crystal	symmetry	method	remark	highest optical phonon frequency at Γ [cm-1]
Cs₂KMoI₆	Fm3̄m, no. 225	DFT-PBEsol	without LO-TO splitting	192
Rb2SBr6	Fm-3m	DFT-r2SCAN	without LO-TO splitting	299